K2Hg(TeO3)2 (01-2) surface (P-1) / r²SCAN / surface energy: 0.2 J/m2
Mo3Ge2 (P6_3/mmc) / r²SCAN / volume: 16 Å³ per atom
AuSiNS (Pbca) / r2SCAN+rVV10 / computed minimum direct band gap: 0.75 eV
AgAuSe2 (P42/mmc), (001) surface / r²SCAN / surface energy: 0.3 J/m2